Calculated properties

Task: estimate the HSE06 + spin-orbit coupling result for the AlGaN (Al fraction 0.25)–GaN heterointerface on a (10−10) ZnO substrate (remark: this method failed a lab check: barrier for holes).
Answer: valence band offset (first layer relative to the second layer) -0.150 eV

Q: What does a dielectric-dependent hybrid + spin-orbit coupling give for the β-Al0.25In0.25Ga1.5O3–β-Ga2O3 heterointerface on a (−201) β-Ga2O3 substrate (remark: this method failed a lab check: barrier for holes)?
A: The valence band offset (first layer relative to the second layer) is 0.0981 eV.

Task: estimate the HSE06 + spin-orbit coupling result for the In0.1875Al0.6875Ga0.125N–GaN heterointerface on a (0001) GaN substrate (remark: this method failed a lab check: barrier for holes).
Answer: valence band offset (first layer relative to the second layer) -0.314 eV

Q: What does HSE06 + spin-orbit coupling give for the AlGaN (Al fraction 0.5625)–InAlN (In fraction 0.125) heterointerface on a (0001) In0.125Al0.875N substrate (remark: this method failed a lab check: barrier for holes)?
A: The valence band offset (first layer relative to the second layer) is 0.0899 eV.

Task: estimate the a dielectric-dependent hybrid + spin-orbit coupling result for the β-(Al0.75Ga0.25)2O3–β-(Al0.375Ga0.625)2O3 heterointerface on a (010) β-Al1.25Ga0.75O3 substrate (remark: this method failed a lab check: barrier for holes).
Answer: valence band offset (first layer relative to the second layer) -0.147 eV

Q: What does HSE06 + spin-orbit coupling give for the InP–CdS heterointerface on a (110) AlP0.5Sb0.5 substrate?
A: The valence band offset (first layer relative to the second layer) is 0.963 eV, the calculated E_g(first layer) is 1.42 eV and the calculated E_g(second layer) is 2.10 eV.
In the lab, the interface of InP with CdS shows a valence band offset of 0.77 eV (InP's edge is the higher, (110) face, crystalline CdS on InP(110), photoemission).

Q: What does a dielectric-dependent hybrid + spin-orbit coupling give for the β-Ga2O3–β-(Al0.375Ga0.625)2O3 heterointerface on a (−201) β-Ga2O3 substrate (remark: this method failed a lab check: barrier for holes)?
A: The valence band offset (first layer relative to the second layer) is 0.0873 eV.

Task: estimate the a dielectric-dependent hybrid + spin-orbit coupling result for the β-(Al0.75In0.25)2O3–β-(Al0.375Ga0.625)2O3 heterointerface on a (010) β-Ga2O3 substrate (remark: this method failed a lab check: barrier for holes).
Answer: valence band offset (first layer relative to the second layer) -0.255 eV

Q: What does a dielectric-dependent hybrid + spin-orbit coupling give for the KNb0.75Sb0.25O3–LaGaO3 heterointerface on a (001) KTaO3 substrate?
A: The valence band offset (first layer relative to the second layer) is -0.197 eV, the calculated E_g(first layer) is 3.19 eV and the calculated E_g(second layer) is 5.46 eV.

Q: What does a dielectric-dependent hybrid + spin-orbit coupling give for β-AlGaO3/β-Al0.75Ga1.25O3 on β-Al0.75Ga1.25O3(010) (remark: this method failed a lab check: barrier for holes)?
A: The valence band offset (first layer relative to the second layer) is -0.0294 eV.

Q: What does a dielectric-dependent hybrid + spin-orbit coupling give for the β-Al1.25In0.5Ga0.25O3–β-(Al0.75In0.25)2O3 heterointerface on a (001) β-Ga2O3 substrate (remark: this method failed a lab check: barrier for holes)?
A: The valence band offset (first layer relative to the second layer) is 0.155 eV.

Q: What does a dielectric-dependent hybrid + spin-orbit coupling give for the Ba0.5Pb0.5Zr0.5Hf0.5O3–SrHfO3 heterointerface on a (001) PbHfO3 substrate?
A: The valence band offset (first layer relative to the second layer) is 0.862 eV, the calculated E_g(first layer) is 4.32 eV and the calculated E_g(second layer) is 6.43 eV.

Q: What does HSE06 + spin-orbit coupling give for the AlGaN (Al fraction 0.0625)–AlGaN (Al fraction 0.25) heterointerface on a (0001) GaN substrate (remark: this method failed a lab check: barrier for holes)?
A: The valence band offset (first layer relative to the second layer) is 0.123 eV.

Task: estimate the HSE06 + spin-orbit coupling result for the ZnMgS (Zn fraction 0.4375)–GaP heterointerface on a (110) Zn0.4375Mg0.5625S substrate.
Answer: valence band offset (first layer relative to the second layer) -1.74 eV, calculated E_g(first layer) 3.94 eV and calculated E_g(second layer) 2.12 eV

Q: What does HSE06 + spin-orbit coupling give for AlN/Al0.125Ga0.875N on AlN(0001) (remark: this method failed a lab check: barrier for holes)?
A: The valence band offset (first layer relative to the second layer) is -0.768 eV.

Q: What does a dielectric-dependent hybrid + spin-orbit coupling give for SrZrO3/La0.5Y0.5LuO3 on SrZr0.25Sn0.75O3(001)?
A: The valence band offset (first layer relative to the second layer) is -1.00 eV, the calculated E_g(first layer) is 5.91 eV and the calculated E_g(second layer) is 6.44 eV.

Task: estimate the HSE06 + spin-orbit coupling result for the In0.75Al0.1875Ga0.0625P–Zn0.3125Cd0.1875Mg0.5S heterointerface on a (110) GaAs substrate.
Answer: valence band offset (first layer relative to the second layer) 1.50 eV, calculated E_g(first layer) 1.89 eV and calculated E_g(second layer) 3.45 eV

Q: What does a dielectric-dependent hybrid + spin-orbit coupling give for the Ba0.5Sr0.5TiO3–AgTa0.5Nb0.5O3 heterointerface on a (001) KTaO3 substrate?
A: The valence band offset (first layer relative to the second layer) is -0.377 eV, the calculated E_g(first layer) is 3.22 eV and the calculated E_g(second layer) is 2.68 eV.

Task: estimate the a dielectric-dependent hybrid + spin-orbit coupling result for the AgTa0.25Nb0.75O3–BiScO3 heterointerface on a (001) BiScO3 substrate.
Answer: valence band offset (first layer relative to the second layer) 0.0826 eV, calculated E_g(first layer) 2.34 eV and calculated E_g(second layer) 3.49 eV

Task: estimate the a dielectric-dependent hybrid + spin-orbit coupling result for the β-Al0.25In0.25Ga1.5O3–β-AlIn0.25Ga0.75O3 heterointerface on a (−201) β-Al0.25In0.25Ga1.5O3 substrate (remark: this method failed a lab check: barrier for holes).
Answer: valence band offset (first layer relative to the second layer) 0.190 eV

Task: estimate the HSE06 + spin-orbit coupling result for the SiGe (Ge fraction 0.90625)–ZnS0.6875Se0.125Te0.1875 heterointerface on a (110) GaAs substrate.
Answer: valence band offset (first layer relative to the second layer) 1.38 eV, calculated E_g(first layer) 0.745 eV and calculated E_g(second layer) 2.18 eV

Task: estimate the HSE06 + spin-orbit coupling result for the CdMgSe (Cd fraction 0.0625)–InAs heterointerface on a (110) InAs substrate.
Answer: valence band offset (first layer relative to the second layer) -1.62 eV, calculated E_g(first layer) 3.06 eV and calculated E_g(second layer) 0.300 eV

Task: estimate the HSE06 + spin-orbit coupling result for the In0.1875Al0.1875Ga0.625As–MgS heterointerface on a (110) In0.1875Al0.1875Ga0.625As substrate.
Answer: valence band offset (first layer relative to the second layer) 2.51 eV, calculated E_g(first layer) 1.27 eV and calculated E_g(second layer) 4.35 eV

Q: What does HSE06 + spin-orbit coupling give for the GaSb–Hg0.0625Zn0.9375Se0.125Te0.875 heterointerface on a (110) GaSb substrate?
A: The valence band offset (first layer relative to the second layer) is 0.743 eV, the calculated E_g(first layer) is 0.593 eV and the calculated E_g(second layer) is 1.61 eV.

Task: estimate the HSE06 + spin-orbit coupling result for the MgZnO (Mg fraction 0.125)–Mg0.25Cd0.25Zn0.5O heterointerface on a (0001) Mg0.125Zn0.875O substrate (remark: this method failed a lab check: barrier for holes).
Answer: valence band offset (first layer relative to the second layer) 0.0545 eV

Q: What does a dielectric-dependent hybrid + spin-orbit coupling give for the SrZr0.25Ti0.75O3–K0.5Ag0.5NbO3 heterointerface on a (001) SrTiO3 substrate?
A: The valence band offset (first layer relative to the second layer) is -0.543 eV, the calculated E_g(first layer) is 3.74 eV and the calculated E_g(second layer) is 2.59 eV.

Q: What does a dielectric-dependent hybrid + spin-orbit coupling give for BaSnO3/BaHf0.5Ti0.5O3 on BaHf0.5Ti0.5O3(001)?
A: The valence band offset (first layer relative to the second layer) is -0.455 eV, the calculated E_g(first layer) is 3.26 eV and the calculated E_g(second layer) is 4.22 eV.

Task: estimate the HSE06 + spin-orbit coupling result for InP/Hg0.25Mg0.75S0.625Se0.375 on InP(110).
Answer: valence band offset (first layer relative to the second layer) 0.992 eV, calculated E_g(first layer) 1.38 eV and calculated E_g(second layer) 2.37 eV

Q: What does HSE06 + spin-orbit coupling give for Al0.0625Ga0.9375As/MgS on MgS(110)?
A: The valence band offset (first layer relative to the second layer) is 2.71 eV, the calculated E_g(first layer) is 1.38 eV and the calculated E_g(second layer) is 4.54 eV.

Q: What does HSE06 + spin-orbit coupling give for In0.125Al0.625Ga0.25N/GaN on GaN(10−10) (remark: this method failed a lab check: barrier for holes)?
A: The valence band offset (first layer relative to the second layer) is -0.242 eV.

Q: What does HSE06 + spin-orbit coupling give for the AlGaSb (Al fraction 0.5625)–InPSb (Sb fraction 0.625) heterointerface on a (001) InP0.375Sb0.625 substrate?
A: The valence band offset (first layer relative to the second layer) is 0.0424 eV and the calculated E_g(first layer) is 0.987 eV.

Task: estimate the HSE06 + spin-orbit coupling result for the GaN–AlGaN (Al fraction 0.25) heterointerface on a (10−10) GaN substrate (remark: this method failed a lab check: barrier for holes).
Answer: valence band offset (first layer relative to the second layer) 0.155 eV